Within r2SCAN+rVV10, the reaction AsH3(g) → AsH2* + H* (dissociative adsorption; AsH2 goes to the Si atom and H to the Ge atom) at the two atoms of one dimer (bare Si and bare Ge) on clean Si(001)-2×1 (2.36 nm² cell) is found to have a TS distance between the As and Si atoms that become bonded of 2.39 angstrom, a TS distance between the H and Ge atoms that become bonded of 2.05 angstrom, a d(As–H) at the TS (bond cleaved) of 1.68 angstrom and a lower-bound estimate of the transition structure's imaginary frequency of 861 cm^-1. The reaction AsH2C(CH3)3(g) → AsHC(CH3)3* + H* (dissociative adsorption) at the two atoms of the upper terrace's last dimer (bare Si and bare Si) on otherwise H-passivated Si(001)-2×1 surface with rebonded SB steps (4.73 nm² cell) was studied in r2SCAN+rVV10, where its TS distance between the As and Si atoms that become bonded equals 2.39 angstrom, its TS distance between the H and Si atoms that become bonded equals 2.28 angstrom, its d(As–H) at the TS (bond cleaved) equals 1.61 angstrom and its lower-bound estimate of the transition structure's imaginary frequency equals 716 cm^-1.